Computed values

LDA on r2SCAN+rVV10 geometries run on short-circuited TiN(111)/Hf0.5Zr0.5O2(001)/TiN(111) capacitor with a polar Pca2_1 film and Ti-terminated electrodes, thickness 8 cation planes, ordered alloy, NaCl-type TiN strained to the film, abrupt single-domain model, cubic fluorite as the polarization reference, top interface with 1/2 additional F per outermost cation, polarization down (away from the top) (remark: the same calculation in HSE06 missed its lab check) finished: electron injection barrier at the electrode from which the polarization points away = 0.55 eV, electron Schottky barrier height with polarization pointing toward the interface = 0.31 eV
HSE06 band edges on the r2SCAN+rVV10 line-up run on Mo(110)/wz-Al0.67Sc0.33N(0001)/Mo(110) heterostructure under short-circuit conditions, 8 cation planes thick, ordered alloy with zigzag chains of the rarer cation, at +2% biaxial strain, bcc Mo strained to fit the film, abrupt single-domain model (remark: this method missed its lab check; the electrode is strained by up to 5.7%) finished: electron injection barrier at the electrode from which the polarization points away = 1.10 eV, electron Schottky barrier height with polarization pointing toward the interface = 1.35 eV, Schottky barrier for holes Φ_Bp (P away from the contact) = 2.60 eV, Schottky barrier for holes Φ_Bp (P toward the contact) = 2.36 eV